First-principles data

At the MACE-MPA-0 (machine-learned potential) level, a neutral Zn-on-Ge antisite in Ca3ZnAl3Ge2 in P-62m (27-atom cell, from the pure elements) shows a formation enthalpy of 0.7 eV.
At the LDA level, a neutral Bi vacancy (site 2 of 3) in Cu2Bi5O12 in C2/m (38-atom cell, from the pure elements) (remark: doubtful: it includes the strain energy of another functional's geometry) shows a formation enthalpy of 5.3 eV.
According to HSE, a neutral Mo vacancy (VMo) (next to 6 Mo and 2 W) in ordered W0.625Mo0.375 in Pmm2 (32-atom cell, W-rich) (remark: doubtful: it includes the strain energy of another functional's geometry) has a formation enthalpy of 4.1 eV.
According to GGA-PBEsol, a neutral Ag vacancy (VAg) (site 2 of 2) in AlGaAg2O4 in I-4 (32-atom cell, from the pure elements) (remark: doubtful) has a formation enthalpy of 0.7 eV.